Calculated properties

## a-In-Zn-O (cation ratio In:Zn = 1:1), O atom (bonded to 1 In and 2 Zn; 3.82 Å from the defect) at an O vacancy holding two H (charge +2; as one H on metal and a hydroxyl; the missing O was bonded to 4 In; nearest metals In at 1.9 Å, In at 2.2 Å, In at 2.3 Å, In at 2.3 Å and Zn at 3.5 Å)
r2SCAN results
remark: not checked against measurements; a learned potential made the glass; without the cell's charged background, about 0.2 eV higher per unit of positive charge; with the core hole its sign may differ
initial-state O 1s binding energy relative to the average for oxygen in the defect-free film: -0.66 eV
O 1s binding energy shift without final-state effects, relative to the same atom in the absence of the defect: -0.14 eV

## Cu_3 adsorbed on 4H-SiC(0001) precovered with 1 ML of H (one atop each topmost Si), best structure from the search, no reaction with the substrate
r2SCAN+rVV10 results
remark: this method missed its lab check; rests on an intact structure that is metastable against reacting with the surface
E$_b$/n relative to isolated adatoms (positive = attractive): 1.15 eV
single-atom removal energy, referenced to an isolated adatom on the surface: 1.65 eV
energy per atom above the bulk-metal reference: 2.24 eV
E$_b$/n relative to isolated gas-phase atoms (positive = bound): 1.90 eV

## gas-phase ion-pair formation e⁻ + PH2(SMe) → PH(SMe)⁺ + H⁻ + e⁻
CCSD(T)//ωB97X-D3(BJ) results
remark: not checked against measurements
minimum energy thermochemically required for the reaction at 0 K: 10.02 eV

## bare Mo(110), surface Mo atom (bonded to 10 Mo, and to 2 C of the adsorbate; 0.1 Å above the adsorbate-free surface's top heavy atom; one of 2 alike) beside intact adsorbed Pt(MeCp)Me3, coverage 0.89 per nm²
PBEsol ΔSCF on r2SCAN+rVV10 geometries results
remark: its lab check passed, but had no case like this; partly dissociated, with a bond stretched by over 18%
binding energy E$_b$ of the molybdenum 3d5/2 level with respect to the Fermi energy after calibration to one experimental line: 227.76 eV
ΔBE(Mo 3d5/2) vs. the substrate peak: -0.14 eV

## gallium and tantalum co-doped Hf$_{0.5}$Zr$_{0.5}$O$_2$, monoclinic P21/c polymorph, 6.25% and 6.25% of cation sites respectively, relaxed lattice parameters and positions (zero stress), one Hf$_{14}$Zr$_{14}$Ga$_2$Ta$_2$O$_{64}$ SQS, no configurational averaging
PBEsol results
mean static relative permittivity at constant strain: 20.1
smallest principal component of the clamped static dielectric tensor: 16.7
middle eigenvalue of the static dielectric tensor at fixed strain: 21.0
ε$_{max}$^S (static, largest principal value): 22.8

## Rh [Fm$\bar{3}$m], free-standing (100) slab, 1.14 nm thick,, thickness: 6 atomic layers, adsorbate: N (ordered, top side only), coverage: 6.9 atoms/nm²
PBEsol on rescaled r2SCAN geometries results
remark: not checked against measurements
energy of adsorption per nitrogen atom from 1/2 N$_2$, negative when bound, neglecting zero-point vibrations: -0.81 eV

## hydroxylated ZrO$_2$($\bar{1}$11) in the monoclinic phase, with 4.5 bridging OH/nm², reaction Ru(tmm)(CO)3 → Ru(tmm)(CO)2* + CO (Ru(tmm)(CO)3 = tricarbonyl(trimethylenemethane)ruthenium) at a full inhibitor layer of (dimethylamino)trimethylsilane (bound by SiMe3(NMe2) + H* → SiC3H9* + C2H7N; 3.0 per nm²), simulation cell cross-section 1.33 nm²
HSE06-D3(BJ)//r2SCAN+rVV10 results
remark: not checked against measurements; from a constrained structure, not a true saddle
E$_{TS}$ − E(separated reactants): 3.45 eV
activation barrier from the adsorbed state: 3.95 eV
ΔE$_{TS}$, inhibited minus uninhibited surface, each at its best site: 2.74 eV

## isolated neutral Ga–I diatomic system, pair energy minus the sum of the isolated-atom energies, lowest state found
scalar-relativistic ωB97M-V results
remark: not checked against measurements
energy relative to the separated atoms at R = 0.7 Å: 786.5 eV
energy relative to the separated atoms at R = 0.8 Å: 478.6 eV
energy relative to the separated atoms at R = 0.9 Å: 291.9 eV
energy relative to the separated atoms at R = 1 Å: 181.1 eV
energy relative to the separated atoms at R = 1.1 Å: 115.3 eV
energy relative to the separated atoms at R = 1.2 Å: 75.00 eV